[r²SCAN+rVV10] α-cristobalite SiO2(101) surface with 4.9 single silanol groups per nm², band of the antisymmetric Si-O stretch of O bonded to two Si (one mode per cell) at the reacting site before the step O-SiMe3* + GaMe3 → O-GaMe2* + SiMe4 (earlier: SiMe3(NMe2) binds at O-H and loses NMe2 as HNMe2), 1.6 nm² cell: average bond length for the stretching mode = 1.626 Å, longitudinal interatomic force constant (Cartesian IFC) of the bond = 25.6 eV/Å²